According to DFT (r2SCAN), W₅Si₃ [P4/nmm] has a D_calc of 14.38 g/cc, an energy above the lowest-energy combination of other phases of 4 meV/atom and a D(E_F) of 0.24 per eV per atom. Experiment gives W5Si3 (I4/mcm) a density of 14.5 g/cm³.
At the hybrid DFT (HSE06) level, Li₂GeSe₃ [Cmc2₁] shows a theoretical E_g^dir of 2.73 eV and a theoretical band gap with SOC of 2.45 eV.
According to r2SCAN+U, spinel Co₂SiO₄ has a D_calc of 5.15 g/cc and an energy above the lowest-energy combination of other phases of 25 meV/atom. As measured, it has a density of 5.173 g/cm³ (γ (spinel), 296 K, X-ray diffraction).
According to DFT (r2SCAN), Co₅Si₃ [P6₃/mcm] has a net spin moment of 0.6 μB/atom.
At the DFT (PBEsol) level, NbNi₈ [I4/mmm] (remark: the magnetic order is undecided) shows a maximum atomic magnetic moment μ_max of 0.16 μB, a saturation magnetization of 0.11 T, a spin polarization ratio at the Fermi energy (absolute value) of 36 % and an energy of the lowest non-ferromagnetic order relative to the ferromagnetic state of 0.0 meV per magnetic atom.
According to hybrid DFT (HSE06), Li2BaO2 [P4/mbm] has a theoretical E_g^dir of 3.92 eV, a theoretical band gap with SOC of 3.82 eV, a D_calc of 4.33 g/cc and an energy above the lowest-energy combination of other phases of 105 meV/atom.
According to r2SCAN+rVV10, Pb₂MgCl₆ [P3̄] has a G of 11 GPa and a Young's modulus of elasticity of 29 GPa.
At the hybrid DFT (HSE06) level, AgHgVO₄ [Fdd2] shows a theoretical band gap E_g of 2.9 eV.
According to DFT (r2SCAN), the (021) face of Sc₁₇Ti₄Ta₄C₂₁ [P1̄] has a specific surface energy of 2.1 J/m².
At the DFT (r2SCAN) level, Zn₂Al [I4/mmm] shows an enthalpy of formation of 0.0 eV atom⁻¹.
According to hybrid DFT (HSE06), LiBa3LuSi2N6 [Cc] has a theoretical E_g^dir of 2.93 eV.
According to DFT (r2SCAN), the (101) face of Ba₂Ag₂O₅ [Pbam] has an E_vac − E_F of 5.2 eV.
According to hybrid DFT (HSE06), Ca2TeS [R-3m] has a theoretical E_g^dir of 3.12 eV and a theoretical band gap with SOC of 1.86 eV.
At the DFT (r2SCAN) level, La₃CSb [P4/mbm] shows a cell volume per atom of 28 Å³ per atom.
At the DFT (r2SCAN) level, NaGaGeO₄ [R3] shows an enthalpy of formation of -2.0 eV atom⁻¹.
According to r2SCAN+U, K₂MnAlO₄ [I4̄] has a G of 37 GPa and a Young's modulus of elasticity of 95 GPa.
According to r2SCAN+rVV10, Rh₅Bi₈ [P1̄] has a D_calc of 11.75 g/cc, an E_coh per atom of 3.99 eV atom⁻¹ and a D(E_F) of 0.454 per eV per atom.
At the DD-r2SCANH with spin-orbit coupling level, CsAg₂VSeS₃ [Ama2] shows a theoretical band gap E_g of 2.3 eV.
According to r2SCAN+rVV10, the (101̄3) face of NaNbTe₂ [P6₃/mmc] (remark: perhaps lowered by a distortion) has a specific surface energy of 0.7 J/m².
At the DFT (r2SCAN) level, LiZn7Ti8N16 [P1] shows an enthalpy of formation of -1.0 eV atom⁻¹.
According to DFT (r2SCAN), ReOsB₃ [P6₃mc] has a G of 257 GPa and a Young's modulus of elasticity of 622 GPa.
At the hybrid DFT (HSE06) level, SrSnTe₂ [P4/mmm] shows a theoretical band gap E_g of 0.8 eV.
At the DFT (r2SCAN) level, Y₂Bi₁₂PtRuO₂₄ [P1̄] shows an enthalpy of formation of -1.5 eV atom⁻¹.
At the DFT (r2SCAN) level, the (101̄0) face of La₃As₅O₁₂ [R3] shows a specific surface energy of 0.6 J/m².